Calculated properties

At the transition-state theory on r2SCAN+rVV10 level, one triplet O2 molecule in low-k organosilicate glass (SiCOH) with a 1:3 CH3:Si ratio (Si30C10O55H30 supercell) (remark: not checked against measurements; the glass is a bond-switching model; the search can miss sites where the gas takes an electron or reacts; uncertain by an order of magnitude or more; a real film may be far more permeable; in some cells what the saddle joins is unconfirmed, or the top is approximate, as no saddle converged) shows a lg P at 25 °C (permeability P in mol/(m·s·Pa), dilute permeant, median over 5 cells) of -19.6, a lg P at 200 °C (permeability P in mol/(m·s·Pa), dilute permeant, median over 5 cells) of -17.7 and a lg P at 400 °C (permeability P in mol/(m·s·Pa), dilute permeant, median over 5 cells) of -16.7.